First-principles data

| Formula | Space group | Case | Method | Remark | Result |
|---|---|---|---|---|---|
| In-Ga-Zn oxide (amorphous, 1:4:1 metal atomic ratio) | - | Ga atom (neighbours O at 1.83, 1.89 and 1.91 Å; H at 1.55 Å; nearest metal Zn at 3.12 Å; 1.55 Å from the defect) at an O vacancy with one H 2.5 Å away (charge +1; as H on metal; the missing O was bonded to 3 Ga; the metals nearest to the vacant site are Ga at 1.8 Å, Ga at 2.2 Å, Ga at 2.3 Å, Zn at 2.8 Å and Ga at 3.1 Å) | LAK ΔSCF on r²SCAN geometries | not checked against measurements; a learned potential made the glass; without the cell's charged background, about 0.2 eV higher per unit of positive charge | Ga 2p XPS binding energy shift vs. the mean over Ga atoms in the defect-free film -0.28 eV |
| amorphous indium-gallium oxide (1:2 In:Ga) | - | Ga atom (with a share of the trapped electrons; neighbours O at 1.85, 1.92 and 2.00 Å; nearest metal Ga at 2.46 Å; 3.93 Å from the defect) at interstitial H (charge -1; as a hydroxyl; nearest metals In at 2.5 Å, In at 2.5 Å, Ga at 2.5 Å, Ga at 2.6 Å and In at 2.6 Å) | HSE06 ΔSCF on r²SCAN geometries | not checked against measurements; a learned potential made the glass; metals trap two of the electrons, and in HSE06 such forms are almost never as stable as charge +1; without the cell's charged background, about 0.2 eV higher per unit of positive charge | Ga 2p XPS binding energy shift vs. the mean over Ga atoms in the defect-free film -0.61 eV |
| Ga$_{2}$O$_{3}$ in the amorphous phase | - | Ga atom (neighbours O at 1.80, 1.83, 1.83 and 1.86 Å; nearest metal Ga at 3.00 Å), no defects, quench #8 | HSE06 ΔSCF on r²SCAN geometries | not checked against measurements; a learned potential made the glass | Ga 2p XPS binding energy shift vs. the mean over Ga atoms in the defect-free film 0.11 eV |
| In-Ga-Zn oxide (amorphous, 1:2:1 metal atomic ratio) | - | Ga atom (with a share of the trapped electrons; neighbours O at 1.88, 1.97 and 2.03 Å; nearest metal Zn at 2.71 Å; 1.57 Å from the defect) at an O vacancy (charge 0; the missing O was bonded to 1 In, 1 Ga and 1 Zn; nearest metals Ga at 1.6 Å, Zn at 1.8 Å, In at 2.5 Å, Zn at 3.2 Å and Ga at 3.3 Å) | r²SCAN ΔSCF | not checked against measurements; a learned potential made the glass | Ga 2p XPS binding energy shift vs. the mean over Ga atoms in the defect-free film -0.39 eV |
| amorphous gallium-zinc oxide (2:1 Ga:Zn) | - | Ga atom (neighbours O at 1.84, 1.88 and 1.94 Å; H at 1.60 Å; nearest metal Ga at 2.86 Å; 1.6 Å from the defect) at an O vacancy holding two H (charge 0; as two H on metals; the missing O was bonded to 2 Ga and 1 Zn; nearest metals Ga at 2.0 Å, Zn at 2.0 Å, Ga at 2.3 Å, Ga at 3.2 Å and Ga at 3.2 Å) | HSE06 ΔSCF on r²SCAN geometries | not checked against measurements; a learned potential made the glass | Ga 2p XPS binding energy shift vs. the mean over Ga atoms in the defect-free film 0.25 eV |
| amorphous gallium-zinc oxide (5:1 Ga:Zn) | - | Ga atom (neighbours O at 1.83, 1.83 and 1.88 Å; H at 1.62 and 2.17 Å; nearest metal Ga at 3.05 Å; 1.62 Å from the defect) at an O vacancy holding two H (charge 0; as two H on metals; the missing O was bonded to 3 Ga; nearest metals Ga at 1.7 Å, Ga at 1.9 Å, Ga at 2.3 Å, Ga at 3.3 Å and Ga at 3.4 Å) | HSE06 ΔSCF on r²SCAN geometries | not checked against measurements; a learned potential made the glass | Ga 2p XPS binding energy shift vs. the mean over Ga atoms in the defect-free film 0.25 eV |
| all-amorphous Al$_{2}$O$_{3}$-on-InGaZnO$_{4}$ stack | - | Ga atom (bonded to 3 O at 1.79 to 1.83 Å and 1 F at 1.91 Å; bonded to the added F; 0.4 Å into the amorphous InGaZnO4 from the interface) at an O vacancy with added F (charge +1; 0.9 Å into the amorphous Al2O3 from the interface) in a stack | HSE06 ΔSCF | atoms' shifts narrowly missed their lab check; one small model of the interface; includes a wider rearrangement of the stack; atoms move off their sites | core-level shift (CLS) of Ga 2p from its mean binding energy inside the pristine (defect-free) amorphous InGaZnO$_{4}$ 0.38 eV |
| In-Ga-Zn oxide (amorphous, 2:3:1 metal atomic ratio) | - | Ga atom (with a share of the trapped electrons; neighbours O at 1.87, 1.87 and 1.89 Å; nearest metal Ga at 2.64 Å; 1.59 Å from the defect) at an O vacancy (charge 0; the missing O was bonded to 1 In and 2 Ga; nearest metals Ga at 1.6 Å, Ga at 1.6 Å, In at 2.3 Å, Ga at 3.5 Å and Ga at 3.8 Å) | LAK ΔSCF on r²SCAN geometries | not checked against measurements; a learned potential made the glass | Ga 2p XPS binding energy shift vs. the mean over Ga atoms in the defect-free film -0.39 eV |
| zinc-blende GaP | F-43m | O on P's site next to interstitial H, charge 0, atom: Ga with 1 O at 1.99 Å and 3 P at 2.34 to 2.40 Å, 2.0 Å from the defect | PBEsol ΔSCF on r²SCAN geometries | such values missed their lab check, which had only other elements; one k-point can split like atoms by about 0.3 eV | Ga 2p BE shift vs. pristine crystal 0.33 eV |